DFT results

Ag3SbSe2S2 (space group C2, no. 5) was studied in HSE06, where its magnetic moment per atom equals 0.0 Bohr magnetons per atom.

Within r2SCAN, Y3O4Cl (space group Cmcm, no. 63) is found to have a magnetic moment per atom of 0.0 Bohr magnetons per atom.